r2SCAN meta-GGA gives Al₂MnV₃ in #99 a magnetization of 0.062 T and a spin polarization at EF of 32 %.

r2SCAN+rVV10 predicts that NpPbBr₆ in #148 has a magnetization of 0.13 T.

r2SCAN+U predicts that MnLi₄Cl₆F in #119 has a magnetization of 0.18 T.

r2SCAN meta-GGA predicts that NpRb₃Ge₂O₈ in #12 has a magnetization of 0.096 T.